Simulation summary

gaseous HfCp(OMe), name: (cyclopentadienyl)(methoxo)hafnium | ωB97M-V without VV10//ωB97X-D3(BJ) (remark: not checked against measurements; spin-contaminated) | mean static electronic polarizability ⟨α⟩ 19.6 Å3
gaseous AlCl3(NMe3), name: trichloro(trimethylamine)aluminium | ωB97M-V without VV10//ωB97X-D3(BJ) (remark: not checked against measurements) | mean static electronic polarizability ⟨α⟩ 16.1 Å3
gaseous Mo(NtBu)2Cl, name: bis(tert-butylimido)chloromolybdenum | ωB97M-V without VV10//ωB97X-D3(BJ) (remark: not checked against measurements) | mean static electronic polarizability ⟨α⟩ 26.7 Å3
gaseous Ga(O2CH)2, name: bis(formato)gallium | ωB97M-V without VV10//ωB97X-D3(BJ) (remark: not checked against measurements) | mean static electronic polarizability ⟨α⟩ 9.46 Å3
gaseous AlOCl, name: chlorooxoaluminium | ωB97M-V without VV10//ωB97X-D3(BJ) (remark: not checked against measurements) | mean static electronic polarizability ⟨α⟩ 6.52 Å3
gaseous NbO(NH2)2, name: diamidooxoniobium | ωB97M-V without VV10//ωB97X-D3(BJ) (remark: not checked against measurements) | mean static electronic polarizability ⟨α⟩ 9.93 Å3
gaseous RuClBr, name: bromochlororuthenium | ωB97M-V without VV10//ωB97X-D3(BJ) (remark: not checked against measurements) | mean static electronic polarizability ⟨α⟩ 11.2 Å3
gaseous Se(SMe)2, name: bis(methanethiolato)selenium | ωB97M-V without VV10//ωB97X-D3(BJ) (remark: not checked against measurements) | mean static electronic polarizability ⟨α⟩ 14.8 Å3
gaseous InH(NMe2), name: (dimethylamido)hydridoindium | ωB97M-V without VV10//ωB97X-D3(BJ) (remark: not checked against measurements) | mean static electronic polarizability ⟨α⟩ 12.3 Å3
gaseous AlMe3(CO), name: carbonyltrimethylaluminium | ωB97M-V without VV10//ωB97X-D3(BJ) (remark: not checked against measurements) | mean static electronic polarizability ⟨α⟩ 12.0 Å3
gaseous NbH4, name: niobium tetrahydride | ωB97M-V without VV10//ωB97X-D3(BJ) (remark: not checked against measurements) | mean static electronic polarizability ⟨α⟩ 7.69 Å3
gaseous AsMe2(iPr), name: isopropyldimethylarsine | ωB97M-V without VV10//ωB97X-D3(BJ) (remark: not checked against measurements) | mean static electronic polarizability ⟨α⟩ 14.6 Å3